Relaxed structures from a DFT study of interstitial H near the interface of amorphous Al2O3 on monolayer MoS2

They can include metastable forms and reference structures, such as a clean host or a free molecule. Learned potentials proposed many of the starting structures, and made any amorphous part.

A periodic cell (Al60H9Mo16O94S32, charge +1), relaxed in r2SCAN+rVV10:
211
Lattice="12.6898 0 0 0 10.9897 0 0 0 19.6064" pbc="T T T"
S 3.615 1.677 1.515
S 6.783 1.678 1.518
S 9.95 1.677 1.526
S 2.013 4.427 1.526
S 5.199 4.423 1.513
S 8.368 4.426 1.515
S 11.543 4.426 1.51
S 0.437 7.176 1.496
S 3.621 7.168 1.507
S 6.784 7.175 1.523
S 9.943 7.183 1.514
S 2.041 9.914 1.528
S 5.204 9.92 1.518
S 8.366 9.921 1.522
S 11.506 9.921 1.534
S 0.405 1.688 1.592
Mo 2.03 0.767 3.076
Mo 5.196 0.764 3.075
Mo 8.362 0.761 3.08
Mo 11.524 0.753 3.098
Mo 0.43 3.531 3.102
Mo 3.61 3.508 3.072
Mo 6.784 3.509 3.077
Mo 9.957 3.52 3.074
Mo 2.026 6.265 3.063
Mo 5.197 6.252 3.074
Mo 8.368 6.255 3.074
Mo 11.54 6.264 3.056
Mo 0.422 9 3.06
Mo 3.626 8.991 3.071
Mo 6.786 9.007 3.082
Mo 9.945 9.006 3.091
S 0.435 1.682 4.649
S 3.613 1.677 4.627
S 6.778 1.68 4.64
S 9.945 1.69 4.634
S 2.031 4.445 4.636
S 5.194 4.419 4.634
S 8.369 4.425 4.638
S 11.532 4.46 4.622
S 0.437 7.175 4.62
S 3.611 7.165 4.632
S 6.781 7.17 4.635
S 9.959 7.169 4.63
S 2.017 9.898 4.588
S 5.196 9.922 4.636
S 11.541 9.909 4.646
S 8.363 9.924 4.65
H 1.928 10.655 6.585
H 8.322 7.017 6.763
H 8.981 2.011 7.059
H 3.19 2.334 7.314
O 11.377 3.518 7.319
O 2.22 2.645 7.358
O 2.252 10.922 7.459
O 11.641 6.585 7.689
O 8.509 6.907 7.707
O 10.531 9.151 7.658
O 12.319 0.654 7.825
O 9.408 1.66 7.847
O 4.697 2.062 7.786
O 0.736 8.906 7.857
O 6.64 4.565 7.982
Al 11.199 2.03 8.14
O 3.852 4.806 8.094
Al 11.997 4.895 8.119
O 1.065 5.351 8.056
Al 1.309 1.329 8.235
Al 10.221 7.553 8.185
Al 11.979 9.882 8.215
Al 0.757 7.152 8.293
O 2.719 7.587 8.308
Al 5.247 3.625 8.398
O 4.538 9.919 8.414
Al 2.202 4.075 8.46
Al 2.503 9.389 8.457
Al 7.112 6.083 8.583
O 5.612 7.153 8.557
Al 5.147 0.633 8.691
Al 3.955 6.434 8.751
O 6.814 1.11 9.131
O 0.486 2.774 9.233
Al 5.527 8.751 9.335
Al 8.536 1.431 9.4
O 2.337 1.108 9.671
O 10.842 1.942 9.906
O 11.567 4.832 9.857
O 10.095 7.211 9.894
O 0.227 7.316 10.004
O 12.003 9.913 10.007
O 2.638 3.774 10.146
O 9.352 0.056 10.158
O 5.277 3.442 10.208
O 6.881 9.38 10.218
O 2.158 9.647 10.235
O 7.575 6.186 10.295
O 4.847 0.573 10.505
O 3.708 6.184 10.517
Al 1.629 2.409 10.655
O 8.016 2.587 10.654
Al 11.797 3.261 10.656
Al 11.193 0.304 10.802
Al 11.521 6.401 10.752
Al 3.119 0.149 10.946
Al 6.198 1.944 10.866
O 4.657 8.595 10.856
Al 0.56 8.858 10.899
Al 3.99 4.472 11.104
Al 8.217 10.121 11.069
Al 8.912 7.135 11.292
O 0.108 0.945 11.405
Al 3.401 7.616 11.591
Al 5.628 9.963 11.728
O 0.505 3.262 11.846
Al 6.804 5.61 11.763
O 9.136 8.831 11.81
O 7.05 0.206 11.992
O 10.572 3.515 12.03
O 2.603 1.674 12.149
Al 8.847 3.132 12.074
O 10.211 6.219 12.114
O 1.742 7.956 12.135
O 5.29 4.99 12.344
O 12.556 5.714 12.267
O 12.031 8.423 12.322
O 3.904 10.337 12.41
O 10.612 10.843 12.501
O 5.855 2.308 12.645
O 2.884 4.379 12.635
O 7.697 4.33 12.68
O 7.71 6.804 12.715
Al 0.753 1.553 12.915
Al 10.508 9.116 12.958
Al 1.017 4.447 13.103
Al 10.959 4.923 13.086
Al 0.458 7.186 13.138
O 8.814 1.828 13.237
O 4.025 7.188 13.243
O 6.233 9.057 13.183
Al 7.074 1.266 13.62
Al 3.218 2.716 13.633
Al 10.322 1.062 13.722
Al 6.056 3.841 13.718
O 1.427 0.044 13.804
Al 3.442 5.637 13.929
Al 3.163 10.818 13.867
Al 8.144 5.706 14.027
O 12.01 1.559 14.108
O 1.582 5.9 14.136
O 1.488 2.868 14.156
Al 4.943 8.393 14.15
O 12.199 4.36 14.326
O 9.645 4.754 14.31
O 9.504 8.683 14.443
O 3.79 1.283 14.636
O 4.314 3.92 14.554
O 12.099 7.167 14.701
Al 7.519 9.169 14.736
O 6.849 2.648 14.849
O 6.601 5.258 14.827
O 6.965 10.932 14.819
O 3.704 9.5 14.937
O 11.751 9.78 15.002
Al 0.293 10.972 15.127
O 9.801 0.446 15.239
Al 12.604 2.838 15.394
O 6.075 8.231 15.488
O 8.537 6.607 15.638
Al 0.061 5.645 15.677
O 3.762 6.055 15.667
Al 10.217 7.15 15.695
Al 9.905 4.353 16.048
Al 12.571 8.407 16.035
Al 10.078 9.806 16.034
O 1.21 9.628 16.23
O 0.543 1.314 16.288
O 10.809 2.838 16.265
Al 4.201 4.447 16.338
Al 4.14 1.413 16.38
O 11.014 5.669 16.398
O 8.281 9.626 16.422
O 0.681 4.129 16.516
Al 7.213 5.672 16.482
Al 2.941 9.545 16.519
Al 7.07 2.741 16.584
Al 7.119 0.024 16.657
Al 9.903 1.39 16.711
O 1.002 6.985 16.651
O 3.334 2.925 16.773
O 8.281 4.187 16.791
O 10.915 8.339 16.789
O 5.789 1.352 16.914
Al 2.715 6.67 16.98
O 5.792 4.101 17.149
O 3.076 0.199 17.217
O 8.208 1.463 17.156
Al 5.607 8.088 17.177
O 3.692 8.158 17.34
O 10.597 10.981 17.517
Al 1.985 3.74 17.59
Al 1.417 0.767 17.694
O 6.333 6.618 17.651
O 5.986 9.792 17.685
O 2.993 5.152 17.835
H 5.764 4.363 18.084
H 11.378 10.844 18.087
H 5.498 10.209 18.406
O 1.57 2.342 18.596
O 0.379 10.817 18.693
H 0.609 9.982 19.102
H 1.022 2.333 19.407

A periodic cell (Al60H9Mo16O94S32, charge -1), relaxed in r2SCAN+rVV10:
211
Lattice="12.6898 0 0 0 10.9897 0 0 0 19.6064" pbc="T T T"
H 6.741 5.936 0.345
S 6.746 7.007 1.241
S 3.587 1.702 1.529
S 6.752 1.694 1.541
S 9.915 1.703 1.539
S 5.154 4.422 1.503
S 8.341 4.425 1.499
S 1.982 4.457 1.539
S 11.513 4.464 1.511
S 0.408 7.225 1.497
S 3.581 7.225 1.495
S 9.919 7.247 1.503
S 2.022 9.962 1.544
S 0.378 1.73 1.602
S 5.221 9.934 1.561
S 8.289 9.939 1.573
S 11.464 9.969 1.55
Mo 5.198 6.284 3.009
Mo 8.302 6.287 3.001
Mo 11.505 6.307 3.047
Mo 2 0.811 3.093
Mo 5.162 0.802 3.106
Mo 8.335 0.803 3.113
Mo 11.494 0.798 3.114
Mo 3.574 3.54 3.085
Mo 6.749 3.538 3.073
Mo 0.398 3.576 3.112
Mo 9.93 3.555 3.079
Mo 2 6.306 3.057
Mo 0.39 9.048 3.068
Mo 3.613 9.043 3.086
Mo 9.899 9.062 3.109
Mo 6.753 9.085 3.223
S 3.579 1.723 4.646
S 2.002 4.497 4.643
S 5.169 4.483 4.615
S 8.33 4.49 4.612
S 11.496 4.516 4.622
S 0.406 7.214 4.612
S 3.604 7.197 4.612
S 6.754 7.181 4.612
S 9.902 7.2 4.606
S 1.988 9.936 4.597
S 0.405 1.729 4.661
S 6.747 1.734 4.66
S 9.921 1.745 4.652
S 11.511 9.949 4.655
S 5.136 9.987 4.702
S 8.361 9.989 4.715
H 2.023 10.656 6.568
H 8.36 6.925 6.747
H 9.018 1.802 7
H 3.201 2.321 7.301
O 11.388 3.501 7.329
O 2.235 2.632 7.365
O 2.286 10.906 7.471
O 11.658 6.577 7.694
O 8.527 6.878 7.703
O 10.547 9.146 7.672
O 12.344 0.638 7.833
O 9.434 1.602 7.845
O 4.716 2.033 7.788
O 0.757 8.892 7.864
O 6.652 4.547 8.023
Al 11.212 2.006 8.13
O 3.863 4.786 8.104
Al 12.008 4.884 8.108
O 1.077 5.338 8.06
Al 1.333 1.31 8.233
Al 10.231 7.544 8.176
Al 12.001 9.868 8.214
Al 0.773 7.138 8.29
O 2.735 7.568 8.319
Al 5.255 3.6 8.398
O 4.554 9.883 8.44
Al 2.209 4.058 8.467
Al 2.523 9.371 8.463
Al 7.134 6.07 8.597
O 5.627 7.132 8.584
Al 5.162 0.602 8.687
Al 3.969 6.413 8.758
O 6.832 1.062 9.126
O 0.506 2.764 9.23
Al 8.551 1.393 9.393
Al 5.54 8.722 9.372
O 2.358 1.101 9.673
O 11.581 4.823 9.847
O 10.852 1.926 9.899
O 10.114 7.219 9.89
O 0.25 7.306 10.004
O 12.027 9.901 10.006
O 9.366 0.031 10.17
O 5.266 3.388 10.2
O 2.644 3.768 10.155
O 6.905 9.339 10.249
O 2.172 9.646 10.239
O 7.611 6.192 10.305
O 4.867 0.54 10.505
O 3.72 6.162 10.523
O 8.028 2.565 10.633
Al 11.806 3.252 10.646
Al 1.638 2.397 10.653
Al 11.54 6.393 10.74
Al 11.209 0.285 10.802
Al 6.21 1.92 10.858
O 4.667 8.565 10.897
Al 0.585 8.846 10.902
Al 3.136 0.139 10.951
Al 4.01 4.452 11.11
Al 8.245 10.093 11.099
Al 8.95 7.144 11.309
O 0.127 0.943 11.388
Al 3.435 7.555 11.636
O 0.512 3.253 11.838
Al 6.851 5.607 11.776
Al 5.642 9.946 11.752
O 9.188 8.828 11.85
O 7.069 0.173 12.003
O 10.58 3.516 12.016
O 2.621 1.672 12.142
Al 8.859 3.12 12.053
O 10.248 6.215 12.092
O 1.775 7.93 12.139
O 5.332 4.967 12.294
O 12.582 5.706 12.252
O 12.068 8.428 12.324
O 3.92 10.346 12.427
O 10.64 10.839 12.501
O 5.88 2.28 12.627
O 2.889 4.386 12.641
O 7.725 4.314 12.671
O 7.754 6.795 12.731
Al 0.754 1.551 12.908
Al 10.57 9.126 13.038
Al 1.018 4.438 13.096
Al 10.965 4.927 13.082
Al 0.473 7.174 13.136
O 8.833 1.809 13.202
O 6.226 9.021 13.191
O 4.027 7.135 13.318
Al 7.097 1.248 13.623
Al 3.22 2.708 13.622
Al 10.331 1.06 13.714
Al 6.097 3.818 13.693
O 1.422 0.039 13.775
Al 3.159 10.823 13.879
Al 3.406 5.598 14.016
O 12.012 1.559 14.087
O 1.492 2.86 14.141
Al 8.134 5.727 14.091
O 1.573 5.883 14.147
Al 4.931 8.395 14.174
O 12.198 4.349 14.31
O 9.658 4.79 14.304
O 4.348 3.888 14.495
O 9.475 8.654 14.469
O 3.756 1.293 14.662
O 12.106 7.153 14.671
O 6.893 2.62 14.823
O 6.579 5.257 14.793
Al 7.511 9.144 14.764
O 6.963 10.906 14.81
O 3.689 9.501 14.94
O 11.716 9.758 14.908
Al 0.283 10.939 15.099
O 9.786 0.441 15.22
Al 12.61 2.829 15.391
O 6.049 8.246 15.509
Al 0.073 5.642 15.67
O 8.487 6.57 15.706
O 3.671 5.888 15.804
Al 10.151 7.131 15.757
Al 9.929 4.345 16.034
Al 12.559 8.376 16.002
Al 10.053 9.805 16.03
O 1.182 9.607 16.142
O 10.822 2.819 16.235
O 0.525 1.286 16.259
Al 4.417 4.342 16.274
Al 4.101 1.432 16.416
O 11.025 5.671 16.399
O 8.267 9.625 16.434
O 0.695 4.115 16.487
Al 2.902 9.531 16.519
Al 7.038 2.754 16.591
Al 7.114 5.51 16.574
O 0.982 6.994 16.629
Al 7.087 0.021 16.658
Al 9.873 1.396 16.695
O 3.364 3.003 16.818
O 8.354 4.135 16.775
O 10.913 8.35 16.77
O 5.757 1.322 16.883
O 5.923 4.096 17.041
O 8.18 1.443 17.149
Al 2.663 6.624 17.11
O 3.022 0.203 17.204
Al 5.593 8.083 17.201
O 3.663 8.143 17.323
O 10.597 10.982 17.475
Al 1.987 3.817 17.632
Al 1.377 0.796 17.698
O 6.349 6.648 17.667
O 5.966 9.788 17.703
H 11.357 10.822 18.071
O 2.695 5.275 18.174
H 5.555 10.174 18.487
O 1.539 2.364 18.573
O 0.349 10.753 18.599
H 0.615 10.216 19.348
H 1.036 2.363 19.415

A periodic cell (Al60H9Mo16O94S32, charge -1), relaxed in r2SCAN+rVV10:
211
Lattice="12.6898 0 0 0 10.9897 0 0 0 19.6064" pbc="T T T"
S 6.694 1.614 1.429
S 5.11 4.348 1.449
S 8.272 4.349 1.433
S 0.329 1.623 1.548
S 3.529 1.605 1.473
S 9.867 1.605 1.462
S 1.93 4.356 1.499
S 11.465 4.358 1.46
S 0.358 7.107 1.454
S 3.536 7.098 1.466
S 6.696 7.102 1.467
S 9.86 7.111 1.46
S 1.961 9.843 1.494
S 5.116 9.846 1.474
S 8.276 9.846 1.464
S 11.431 9.853 1.484
Mo 1.944 0.697 3.04
Mo 5.124 0.695 3.032
Mo 8.265 0.697 3.015
Mo 11.442 0.686 3.049
Mo 3.529 3.437 3.033
Mo 6.699 3.427 3.003
Mo 9.864 3.451 3.009
Mo 1.944 6.195 3.024
Mo 5.117 6.176 3.025
Mo 8.28 6.178 3.017
Mo 11.456 6.195 3.007
Mo 0.339 8.931 3.021
Mo 3.542 8.919 3.037
Mo 6.701 8.932 3.031
Mo 9.862 8.938 3.035
Mo 0.345 3.461 3.066
S 0.348 1.612 4.61
S 3.539 1.605 4.583
S 6.701 1.615 4.587
S 9.848 1.623 4.573
S 5.123 4.343 4.581
S 8.278 4.347 4.572
S 1.949 4.375 4.599
S 11.432 4.389 4.569
S 0.349 7.104 4.577
S 3.535 7.089 4.591
S 6.702 7.095 4.584
S 9.867 7.099 4.574
S 1.933 9.83 4.557
S 11.452 9.843 4.595
S 5.119 9.852 4.593
S 8.279 9.86 4.588
H 1.995 10.627 6.561
H 8.379 6.935 6.772
H 9.121 2.012 7.079
H 3.262 2.346 7.297
O 2.288 2.648 7.339
O 11.411 3.542 7.326
O 2.326 10.907 7.429
O 11.676 6.609 7.693
O 8.547 6.895 7.725
O 10.576 9.169 7.653
O 12.39 0.657 7.825
O 4.752 2.051 7.791
O 9.513 1.682 7.894
O 0.787 8.915 7.853
O 6.673 4.567 8.048
O 3.888 4.797 8.122
Al 12.032 4.921 8.114
O 1.103 5.362 8.057
Al 1.391 1.32 8.201
Al 11.323 2.068 8.195
Al 10.254 7.577 8.192
Al 12.029 9.892 8.21
Al 0.805 7.165 8.294
O 2.765 7.588 8.312
Al 5.282 3.609 8.437
Al 2.224 4.064 8.469
Al 2.564 9.393 8.464
O 4.585 9.909 8.45
Al 7.153 6.088 8.635
O 5.649 7.153 8.599
Al 5.198 0.631 8.714
Al 3.991 6.428 8.772
O 6.867 1.085 9.136
O 0.531 2.776 9.172
Al 8.576 1.432 9.407
Al 5.57 8.746 9.391
O 2.398 1.117 9.651
O 11.591 4.868 9.851
O 10.124 7.266 9.902
O 10.927 1.961 9.957
O 0.27 7.336 9.998
O 12.05 9.923 9.997
O 9.4 0.072 10.174
O 5.282 3.379 10.233
O 2.646 3.771 10.159
O 2.199 9.667 10.231
O 7.625 6.212 10.339
O 6.938 9.363 10.261
O 4.891 0.558 10.525
O 3.727 6.178 10.528
Al 1.625 2.388 10.637
O 8.053 2.592 10.663
Al 11.778 3.335 10.703
Al 11.261 0.31 10.812
Al 11.551 6.448 10.755
Al 6.247 1.915 10.932
O 4.691 8.588 10.908
Al 0.612 8.875 10.901
Al 3.154 0.163 10.958
Al 4.02 4.462 11.123
Al 8.269 10.144 11.112
Al 8.955 7.193 11.336
O 0.222 0.918 11.382
Al 3.456 7.577 11.641
O 0.506 3.26 11.828
Al 6.855 5.635 11.819
Al 5.664 9.983 11.771
O 9.21 8.879 11.872
O 7.078 0.231 12.001
O 2.643 1.695 12.14
Al 8.849 3.159 12.098
O 10.566 3.573 12.051
O 10.262 6.264 12.101
O 1.793 7.957 12.133
O 12.592 5.726 12.241
O 5.331 4.995 12.309
O 12.084 8.443 12.305
O 3.932 10.368 12.436
O 10.676 10.88 12.495
O 2.889 4.405 12.635
O 5.911 2.32 12.7
O 7.73 4.351 12.723
O 7.766 6.838 12.752
Al 0.791 1.562 12.912
Al 1.026 4.455 13.088
Al 10.963 4.988 13.111
Al 0.493 7.191 13.126
Al 10.61 9.165 13.063
O 6.235 9.051 13.204
O 8.836 1.857 13.258
O 4.035 7.163 13.323
Al 3.239 2.737 13.622
Al 10.345 1.094 13.707
O 1.448 0.064 13.8
Al 7.104 1.335 13.752
Al 6.126 3.844 13.798
Al 3.184 10.856 13.891
Al 3.414 5.623 14.012
O 12.031 1.582 14.072
O 1.502 2.883 14.132
Al 8.131 5.786 14.131
O 1.581 5.908 14.132
Al 4.937 8.42 14.182
O 12.207 4.376 14.303
O 9.667 4.867 14.337
O 4.336 3.933 14.499
O 9.499 8.677 14.479
O 3.774 1.328 14.674
O 12.114 7.162 14.654
O 6.572 5.33 14.815
Al 7.512 9.161 14.783
O 11.756 9.751 14.848
O 6.96 10.921 14.829
O 3.68 9.519 14.946
O 6.871 2.665 14.98
Al 0.277 10.972 15.094
O 9.832 0.431 15.199
Al 12.609 2.86 15.381
O 6.042 8.271 15.521
Al 0.074 5.667 15.667
O 8.48 6.636 15.729
O 3.645 5.922 15.81
Al 10.153 7.153 15.766
Al 12.568 8.398 15.968
Al 10.048 9.813 16.029
Al 9.917 4.38 16.067
O 10.823 2.848 16.212
O 1.162 9.658 16.205
O 0.516 1.318 16.252
Al 4.405 4.38 16.263
Al 4.123 1.47 16.432
O 11.038 5.701 16.413
O 8.274 9.637 16.439
O 0.696 4.142 16.478
Al 2.9 9.559 16.522
Al 7.104 5.558 16.62
O 0.986 7.033 16.613
Al 7.1 0.059 16.666
Al 9.894 1.409 16.664
O 3.363 3.037 16.827
O 8.368 4.22 16.843
O 10.939 8.379 16.76
O 5.744 1.308 16.966
Al 7.036 2.809 16.987
O 5.882 4.22 17.048
O 8.231 1.405 17.116
Al 2.658 6.657 17.118
O 3.025 0.231 17.205
Al 5.606 8.124 17.22
O 3.656 8.18 17.345
O 10.643 0.012 17.449
Al 1.981 3.847 17.628
Al 1.377 0.81 17.676
O 6.39 6.726 17.721
O 5.991 9.819 17.722
H 11.397 10.861 18.052
O 2.64 5.319 18.201
H 5.455 10.296 18.365
O 1.518 2.384 18.555
O 0.369 10.84 18.692
H 7.061 2.857 18.794
H 0.586 9.963 19.009
H 0.994 2.382 19.378

A periodic cell (Al60H9Mo16O94S32, charge -1), relaxed in r2SCAN+rVV10:
211
Lattice="12.6898 0 0 0 10.9897 0 0 0 19.6064" pbc="T T T"
S 3.803 1.487 1.51
S 6.983 1.485 1.518
S 10.158 1.482 1.525
S 2.224 4.226 1.533
S 5.396 4.226 1.517
S 8.57 4.219 1.518
S 11.748 4.219 1.51
S 0.64 6.973 1.489
S 3.821 6.968 1.502
S 6.976 6.98 1.521
S 10.145 6.982 1.499
S 2.233 9.721 1.51
S 5.401 9.724 1.514
S 8.565 9.729 1.514
S 11.724 9.733 1.511
S 0.621 1.485 1.577
Mo 11.741 6.067 3.049
Mo 0.624 8.801 3.048
Mo 2.223 0.567 3.073
Mo 5.394 0.568 3.071
Mo 8.566 0.566 3.078
Mo 11.737 0.559 3.095
Mo 0.642 3.323 3.099
Mo 3.811 3.314 3.081
Mo 6.983 3.314 3.081
Mo 10.16 3.318 3.08
Mo 2.228 6.067 3.061
Mo 5.395 6.055 3.078
Mo 8.569 6.057 3.062
Mo 3.823 8.795 3.064
Mo 6.986 8.813 3.077
Mo 10.149 8.811 3.072
S 3.808 1.475 4.625
S 6.978 1.48 4.637
S 10.152 1.487 4.64
S 5.395 4.225 4.641
S 8.572 4.232 4.638
S 2.231 4.255 4.636
S 11.742 4.26 4.614
S 0.633 6.979 4.614
S 3.81 6.973 4.631
S 6.987 6.976 4.628
S 10.155 6.976 4.617
S 2.216 9.695 4.584
S 5.395 9.725 4.63
S 8.57 9.725 4.639
S 11.743 9.708 4.631
S 0.637 1.48 4.65
H 1.95 10.636 6.518
H 8.237 6.962 6.825
H 9.135 2.301 7.211
H 3.205 2.363 7.254
O 2.228 2.657 7.285
O 11.242 3.604 7.355
O 2.255 10.918 7.393
O 10.468 9.205 7.644
O 4.69 2.064 7.739
O 11.567 6.658 7.705
O 12.303 0.679 7.804
O 8.446 6.922 7.771
O 0.69 8.944 7.829
O 9.462 1.751 7.931
O 0.989 5.385 8.024
Al 1.321 1.33 8.142
O 6.594 4.592 8.095
O 3.785 4.808 8.079
Al 11.912 4.97 8.12
Al 10.146 7.625 8.217
Al 11.93 9.925 8.188
Al 11.318 2.136 8.258
Al 0.704 7.194 8.273
O 2.671 7.607 8.271
Al 5.182 3.63 8.403
Al 2.106 4.072 8.418
Al 2.469 9.407 8.435
O 4.514 9.92 8.402
O 5.56 7.162 8.592
Al 5.114 0.641 8.672
Al 7.065 6.112 8.698
Al 3.893 6.44 8.734
O 6.775 1.123 9.129
O 0.43 2.776 9.056
Al 8.487 1.474 9.406
Al 5.48 8.763 9.363
O 2.302 1.147 9.61
O 11.479 4.931 9.861
O 10.012 7.329 9.933
O 10.874 2.009 10.024
O 0.185 7.375 9.98
O 11.951 9.948 9.975
O 2.492 3.787 10.114
O 9.315 0.114 10.173
O 5.128 3.37 10.184
O 6.848 9.391 10.23
O 2.11 9.7 10.194
O 7.518 6.275 10.418
O 4.795 0.557 10.482
O 3.617 6.184 10.481
Al 1.467 2.391 10.592
O 7.943 2.643 10.654
Al 11.188 0.331 10.821
Al 11.587 3.44 10.776
Al 11.461 6.527 10.769
Al 3.046 0.207 10.935
Al 6.126 1.951 10.86
O 4.594 8.601 10.875
Al 0.533 8.918 10.877
Al 3.876 4.463 11.073
Al 8.18 10.167 11.091
O 0.175 0.901 11.359
Al 8.85 7.236 11.397
Al 3.373 7.567 11.608
Al 5.549 10.016 11.721
O 0.362 3.277 11.786
Al 6.755 5.687 11.899
O 9.082 8.921 11.927
O 6.989 0.244 11.976
O 2.534 1.719 12.111
Al 8.71 3.201 12.111
O 10.4 3.689 12.083
O 10.189 6.364 12.135
O 1.723 7.989 12.103
O 5.221 4.977 12.236
O 12.509 5.766 12.224
O 12.007 8.473 12.28
O 3.834 10.403 12.405
O 10.601 10.88 12.499
O 5.783 2.301 12.624
O 2.771 4.423 12.584
O 7.587 4.362 12.777
Al 0.703 1.551 12.901
O 7.672 6.842 12.89
Al 0.922 4.473 13.043
Al 10.844 5.084 13.143
Al 0.44 7.225 13.101
Al 10.542 9.165 13.092
O 8.76 1.853 13.213
O 6.132 9.088 13.153
O 3.966 7.132 13.268
Al 7.015 1.306 13.621
Al 3.134 2.764 13.62
Al 10.267 1.098 13.709
Al 5.911 3.83 13.681
O 1.351 0.07 13.799
Al 3.091 10.87 13.873
O 11.937 1.614 14.046
Al 3.331 5.581 14.016
O 1.391 2.907 14.08
O 1.507 5.903 14.123
Al 4.828 8.427 14.113
O 12.091 4.412 14.279
Al 7.928 5.783 14.316
O 9.543 4.975 14.375
O 4.205 3.942 14.492
O 9.396 8.605 14.514
O 3.69 1.346 14.648
O 12.088 7.212 14.61
Al 7.423 9.198 14.718
O 6.803 2.691 14.819
O 6.278 5.335 14.764
O 6.913 10.956 14.791
O 3.571 9.495 14.89
O 11.618 9.806 14.855
Al 0.22 10.981 15.144
O 9.716 0.477 15.215
Al 12.595 2.881 15.35
O 5.967 8.313 15.45
Al 0.044 5.715 15.601
O 3.671 6.083 15.753
Al 9.984 7.165 15.863
Al 9.963 4.376 16.025
O 8.332 6.547 15.975
Al 12.474 8.394 15.951
Al 9.991 9.847 16.023
O 1.052 9.634 16.136
O 0.512 1.37 16.22
O 10.833 2.848 16.206
Al 5.209 5.308 16.198
Al 4.053 1.498 16.409
O 0.685 4.22 16.381
O 10.994 5.751 16.395
O 8.202 9.658 16.424
Al 2.771 9.575 16.472
Al 7.037 0.065 16.641
Al 7.01 2.788 16.584
O 0.922 7.054 16.59
Al 9.838 1.456 16.678
O 8.447 4.043 16.807
O 10.85 8.401 16.768
O 5.719 1.369 16.871
O 8.144 1.449 17.144
Al 2.595 6.687 17.068
Al 5.412 8.181 17.105
O 3.063 0.157 17.154
O 2.911 2.595 17.152
O 6.044 4.146 17.203
O 3.555 8.23 17.324
Al 7.486 5.521 17.399
O 5.907 6.555 17.387
O 10.618 0.066 17.46
Al 1.593 1.238 17.641
Al 1.901 3.954 17.623
O 5.916 9.815 17.69
H 11.446 10.981 17.971
O 2.597 5.401 18.19
H 5.289 10.299 18.242
O 0.644 0.109 18.631
O 1.04 2.74 18.637
H 8.187 5.911 18.778
H 0.954 10.218 18.843
H 0.146 2.816 18.976
